Compound & System & Theory & B-H bond distance at the defect site [Å] \\
\hline
zinc blende SiC & interstitial H complexed with a B-on-C substitution (H$_{\mathrm{i}}$–B$_{\mathrm{C}}$), 3C, Q = 0 e, C2v geometry & HSE06 at r2SCAN's lattice & 1.187 \\